compound	space group	system	functional	remark	result
amorphous Ga-Zn-O with Ga:Zn = 5:1	-	H atom (neighbours Ga at 1.68 Å (which has 5 O), Ga at 1.99 Å (4 O), Ga at 2.18 Å (4 O); nearest O at 2.34 and 2.38 Å) at interstitial H (charge -1; as H on metal; nearest metals Ga at 1.7 Å, Ga at 2.0 Å, Ga at 2.2 Å, Ga at 2.7 Å and Ga at 2.9 Å)	LAK on r2SCAN geometries	such values missed their lab check, which had only other elements; a learned potential made the glass; usually not the lowest form at this charge; the sign means little, as η is near 1	²H NMR quadrupolar coupling parameter C_Q -0.040 MHz; EFG asymmetry parameter η 0.91
PhSH adsorbed on 4H-SiC(0001), with one OH on each top Si atom	-	coverage 1.02 per nm², intact	HSE06-D3//r2SCAN+rVV10	not checked against measurements; an idealized termination	adsorption energy (negative if bound) -0.63 eV
hydroxylated α-cristobalite SiO2(101) with 4.9 single silanols per nm²	-	etch step (*CH2)(*O)2SiF + HF(g) → (*O)2SiF2 + *CH3 (HF breaking the Si-C back bond; CH2 in place of one of the site's O neighbours), in-plane supercell area: 1.63 nm2	r2SCAN+rVV10	-	Si-F separation at the saddle point (bond formed in the reaction) 1.87 Å; C-H separation at the saddle point (bond formed in the reaction) 1.28 Å; F-H separation at the saddle point (bond broken in the reaction) 1.25 Å; Si-C separation at the saddle point (bond broken in the reaction) 2.06 Å; lower bound on the barrier's imaginary frequency along the reaction coordinate at the transition state 732 cm^-1
vacuum-separated Hf0.5Zr0.5O2 (110) slab containing 6 cation planes and constructed from the tetragonal structure (space group P42/nmc)	-	indexed on a 3.6 × 3.6 × 5.2 Å cell, Hf and Zr in alternate planes, 1×2 cell, bare, held to its symmetry	r2SCAN+rVV10	this method missed its lab check; keeps its phase only while its symmetry is held	Δd_1,2/d_bulk (cation layers counted from the surface, average of both surfaces) -3.2 %; Δd_2,3/d_bulk (cation layers counted from the surface, average of both surfaces) 2.4 %; Δd_3,4/d_bulk (cation layers counted from the surface, average of both surfaces) -0.2 %
amorphous InGaZnO4 of low density (5.53 g/cm³)	-	Zn atom (bonded to 4 O at 1.99 to 2.11 Å), defect-free, quenched sample 3	r2SCAN	such values missed their lab check; a learned potential made the glass	⁶⁷Zn quadrupolar coupling constant C_Q -11.6 MHz; EFG asymmetry parameter η 0.87
GeSi3	P-4m2, #115	Co at the Ge position, ordered alloy, chemical potentials referenced to the elemental phases	r2SCAN with HSE06 band edges	not checked against measurements	midgap formation energy 1.83 eV; equilibrium charge state for a mid-gap Fermi level 0.00 e
tungsten	Im-3m, #229	interstitial boron atom at a ⟨100⟩-type edge dislocation, ⟨100⟩(011) slip system, dislocation line along ⟨011⟩, one defect every 8.9 Å along the dislocation	r2SCAN on PBEsol geometries	this method missed its lab check	Eb to the dislocation, positive if attractive 4.00 eV
single P_Ru defect on a site 2.3 Å under the stepped (10-15) surface of Ru	-	-	rev-vdW-DF2	-	P z-coordinate relative to the top atoms of the clean slab (positive towards vacuum) -2.39 Å; off-center displacement of P 0.13 Å; P–Ru NN distance 2.43 Å; partial charge on P from Bader analysis -0.12 e; largest shift in a host atom's position 0.22 Å
isolated neutral Ar–Tl diatomic system	-	interaction energy as a fraction of the bare internuclear repulsion, lowest state identified	scalar-relativistic r2SCAN	not checked against measurements	screening function of the repulsive pair potential at 0.3 Å 0.121; screening function of the repulsive pair potential at 0.35 Å 0.0950; screening function of the repulsive pair potential at 0.4 Å 0.0754; screening function of the repulsive pair potential at 0.45 Å 0.0603; screening function of the repulsive pair potential at 0.5 Å 0.0489; screening function of the repulsive pair potential at 0.6 Å 0.0335
Ga-doped wurtzite Al0.75Sc0.25N with Ga on 16.7% of cation sites	-	(0001) epitaxial film, +1% biaxial strain, alloy modeled by one Al28Sc12Ga8N48 SQS, polarization reversal of 48 formula units along the lowest path found without constraints	HSE06 on r2SCAN+rVV10 geometries	not checked against measurements	energy barrier for polarization reversal 74.0 meV per formula unit
amorphous Si3N4 with 4.3 NH2 and 4.3 NH per nm²	-	reaction [C4H10O3Si]H* + MoO2Cl2 → [C4H10O3Si]MoO2Cl* + HCl at a full inhibitor layer of butyltrihydroxysilane (bound by Si(nBu)(OH)3 + NH2* → SiC4H11O3* + NH3; 3.4 per nm²), 1.16 nm² cell	rev-vdW-DF2//r2SCAN+rVV10	not checked against measurements; an unconfirmed saddle; its edge-sharing tetrahedra may be unusually reactive; one patch of a glass that a learned potential made; the slab has a lower form	energy of the transition state with respect to the separated reactants 0.27 eV; barrier height measured from the adsorbed state 0.60 eV
the reaction SiF3N(CH3)2* → SiF2N(CH3)2* + F* on Mo/Si-terminated tetragonal MoSi2(110)	-	-	optB88-vdW//rev-vdW-DF2	not checked against measurements	energy change of the surface reaction, each species adsorbed on its own -0.49 eV
antipolar orthorhombic (Pbca) HfO2 with Cd on 6.25% of the cation sites and compensating vacancies on 3.12% of the O sites	-	stress-free, one quasi-random Hf30Cd2O62 cell	HSE06 on r2SCAN+rVV10 geometries	not checked against measurements	theoretical Eg (counting any defect levels) 4.74 eV
cubic aluminum antimonide	-	Ti at the Al position	HSE06	this method missed its lab check	lower limit of the stable charge states -1 e
gaseous MgMeCl	-	name: chloro(methyl)magnesium	r2SCAN-D4//ωB97X-D3(BJ)	not checked against measurements	vertical ionization energy 9.66 eV; adiabatic IP 9.03 eV; adiabatic EA 0.62 eV; anion VDE 1.18 eV
polar orthorhombic (Pca21) ZrO2 with Y on 12.5% of the cation sites, Ge on 6.25% of the cation sites and compensating vacancies on 3.12% of the O sites	-	stress-free, one quasi-random Zr26Y4Ge2O62 cell	HSE06	not checked against measurements; the polar phase is strongly distorted	Hill-averaged bulk modulus 182 GPa; G_VRH 82 GPa